First-principles data

With r²SCAN, we obtain for a free-standing 1.83 nm thick (112) film of Pt2Si (I4/mmm) (9 atomic layers) an electronic density of states at the Fermi energy, N(E$_F$) of 0.264 states/(eV atom).

Calculations on randomly distributed substitutional Ti on Zr sites in zirconium nitride (ZrN) (Fm$\bar{3}$m) (defect-to-lattice-site ratio 12.0:100, corresponding to 24% of the zirconium positions) with r2SCAN on PBEsol geometries yield an electronic density of states at the Fermi energy, N(E$_F$) of 0.35 states/(eV atom).

With LDA on PBEsol geometries, we obtain for randomly distributed substitutional Ta on Mo sites in Mo (Im$\bar{3}$m) (c = 25.0/100 per lattice site) an electronic density of states at the Fermi energy, N(E$_F$) of 0.47 states/(eV atom).

Calculations on a free-standing 0.46 nm diameter [110] nanowire of Nb3Al (Pm-3n) (7 atoms per repeat, as Al2Nb5) with PBEsol on rescaled r2SCAN geometries yield an electronic density of states at the Fermi energy, N(E$_F$) of 1.17 states/(eV atom).

With PBEsol + non-self-consistent spin-orbit coupling on rescaled r2SCAN geometries, we obtain for a freestanding 1.22 nm (100) film of intermetallic PtAl (P2$_1$3) (10 atomic planes, top and bottom both Al/Pt-terminated, each 0.92 Å from the next Al/Pt layer inward as cut, ordered overlayer of 4.2 O adatoms per nm² on the upper surface) a density of states at the Fermi energy per conductor atom of 0.240 states/(eV atom).

With r2SCAN on PBEsol geometries, we obtain for randomly distributed substitutional Nb on Ta sites in Ta (Im$\bar{3}$m) (c = 12.0/100 per lattice site) an electronic density of states at the Fermi energy, N(E$_F$) of 1.2 states/(eV atom).

Calculations on a-Ru$_{48}$Ta$_{12}$C$_{40}$ (amorphized by a melt-quench cycle) with r2SCAN on PBEsol geometries (remark: some light atoms bonded to each other; a learned potential made the glass) yield a D(E$_F$) of 0.53 states/(eV atom).

With LDA on PBEsol geometries, we obtain for randomly distributed substitutional Co on Si sites in cobalt silicide (Co$_2$Si) (Pnma) (starting from ferromagnetic order, with defects on 36% of silicon positions, or 12.0 out of 100 sites in the crystal) (remark: any ferromagnetism of this host is weak, and may not be real) an electronic density of states at the Fermi energy, N(E$_F$) of 0.91 states/(eV atom).

With r2SCAN on PBEsol geometries, we obtain for randomly distributed substitutional Ru on Ir sites in Ir (Fm$\bar{3}$m) (c = 5.8/100 per lattice site) an electronic density of states at the Fermi energy, N(E$_F$) of 0.82 states/(eV atom).

Calculations on a freestanding 3.04 nm (112) film of tantalum phosphide (TaP) (I4$_1$md) (28 atomic planes, top and bottom surfaces differ, upper one terminated by Ta) with PBEsol on rescaled r2SCAN geometries (remark: functionals differ widely on its moments) yield an electronic density of states at the Fermi energy, N(E$_F$) of 0.238 states/(eV atom).

With r²SCAN, we obtain for a suspended 1.15 nm diameter [2$\bar{1}$$\bar{1}$0]-oriented nanowire of tantalum nitride (Ta$_2$N) (P$\bar{3}$m1) (24 atoms per unit cell, composition Ta$_{16}$N$_8$) (remark: magnetic here, unlike the bulk, perhaps spuriously) an electronic density of states at the Fermi energy, N(E$_F$) of 0.476 states/(eV atom).

Calculations on a free-standing 0.67 nm thick (100) film of NbP (I41md) (4 atomic layers, with 2.6 Cl atoms/nm² adsorbed in an ordered layer on the top face) with r²SCAN yield a density of states at the Fermi energy per conductor atom of 0.467 states/(eV atom).

With r²SCAN, we obtain for a suspended 1.86 nm diameter [2$\bar{1}$$\bar{1}$0]-oriented nanowire of tungsten carbide (WC) (P$\bar{6}$m2) (76 atoms per unit cell, composition W$_{38}$C$_{38}$) (remark: magnetic here, unlike the bulk, perhaps spuriously) an electronic density of states at the Fermi energy, N(E$_F$) of 0.286 states/(eV atom).

Calculations on a free-standing 0.66 nm thick (001) film of Al3Hf (I4/mmm) (D022 structure, 3 atomic layers, both faces Al-terminated) with PBEsol + non-self-consistent spin-orbit coupling on rescaled r2SCAN geometries yield an electronic density of states at the Fermi energy, N(E$_F$) of 0.523 states/(eV atom).

With PBEsol + non-self-consistent spin-orbit coupling on rescaled r2SCAN geometries, we obtain for a free-standing 0.52 nm thick (0001) film of Pd2Al3 (P-3m1) (5 atomic layers, both faces Al-terminated and cut 1.02 Å above the next Pd layer) an electronic density of states at the Fermi energy, N(E$_F$) of 0.275 states/(eV atom).

With RPBE on rescaled r2SCAN geometries, we obtain for a free-standing 1.41 nm thick (100) film of Mo3Si (Pm-3n) (11 atomic layers, both faces Mo/Si-terminated) an electronic density of states at the Fermi energy, N(E$_F$) of 0.710 states/(eV atom).

With RPBE on rescaled r2SCAN geometries, we obtain for a free-standing 1.83 nm thick (110) film of TiAl (P4/mmm) (indices of the four-atom cell, 13 atomic layers, both faces Al-terminated) (remark: functionals differ widely on its moments) an electronic density of states at the Fermi energy, N(E$_F$) of 0.837 states/(eV atom).

With LDA on PBEsol geometries, we obtain for randomly placed Ag atoms on Co sites in CoSi2 (Fm-3m) (5.8 per 100 lattice sites, or 17% of the Co sites) an electronic density of states at the Fermi energy, N(E$_F$) of 0.28 states/(eV atom).

With PBEsol + non-self-consistent spin-orbit coupling on rescaled r2SCAN geometries, we obtain for a suspended 0.45 nm diameter [111]-oriented nanowire of intermetallic OsAl (Pm$\bar{3}$m) (6 atoms per unit cell, composition Al$_3$Os$_3$) an electronic density of states at the Fermi energy, N(E$_F$) of 0.806 states/(eV atom).

Calculations on a freestanding 1.2 nm (10$\bar{1}$0) film of intermetallic Al$_3$Ir (P6$_3$/mmc) (10-layer slab, Al-terminated on both sides) with RPBE on rescaled r2SCAN geometries (remark: partly reconstructed from the ideal cut) yield an electronic density of states at the Fermi energy, N(E$_F$) of 0.349 states/(eV atom).

Calculations on a free-standing 0.77 nm diameter [111] nanowire of ScAl (Pm-3m) (14 atoms per repeat, as Al7Sc7) with PBEsol on rescaled r2SCAN geometries (remark: partly reconstructed from the ideal cut) yield an electronic density of states at the Fermi energy, N(E$_F$) of 0.807 states/(eV atom).

With PBEsol on rescaled r2SCAN geometries, we obtain for a freestanding 1.19 nm (111) film of Au (Fm$\bar{3}$m) (5-atomic-layer slab, ordered H adsorption on the top side at a coverage of 6.8 × 10¹⁴ atoms/cm²) a density of states at the Fermi energy per conductor atom of 0.300 states/(eV atom).

Calculations on randomly placed Ni vacancies in Ni3Al (Pm-3m) (12.0 per 100 lattice sites, or 16% of the Ni sites, begun with parallel moments) with PBEsol (remark: any ferromagnetism of this host is weak, and may not be real; a cell changed shape, which a film might not allow) yield an electronic density of states at the Fermi energy, N(E$_F$) of 1.0 states/(eV atom).

With PBEsol on rescaled r2SCAN geometries, we obtain for a suspended 0.81 nm diameter [0001]-oriented nanowire of intermetallic Pt$_2$Al$_3$ (P$\bar{3}$m1) (17 atoms per unit cell, composition Al$_{10}$Pt$_7$) an electronic density of states at the Fermi energy, N(E$_F$) of 0.497 states/(eV atom).